First-principles data

| Crystal | Case | Method | Total spin population on the C atoms [electrons] | Total spin population on the Cr atoms [electrons] | Total spin population on the Si atoms [electrons] |
|---|---|---|---|---|---|
| 3C-SiC | Cr dopant on a Si site, 3C polytype, +1 charge state, spin 1/2, roughly D2d symmetry | DD-PBE0 on HSE06 geometries | -0.24 | 1.18 | 0.06 |